## reaction RhCp(CO)2(g) + 1/2 chd(g) → Rh(s) + 1/2 C6H6(g) + CpH(g) + 2 CO(g), chd: 1,3-cyclohexadiene
ωB97M(2) with measured sublimation enthalpies results
remark: the same calculation in ωB97M-V missed its lab check
ΔH$_{rxn}$(298 K): 0.90 eV